Compound; Space group; System; Theory; Remark; Offset ΔQ of the potential energy curve minima for charge states +1 and 0 [amu^½ Å]; Maximum atomic displacement between charge states +1 and 0 [Å]
monoclinic HfO2; P21/c; interstitial Au, net spin 0 μB at charge +1 and 1 μB at charge 0; HISS; one charge is never the lowest (negative U); 2.92; 0.22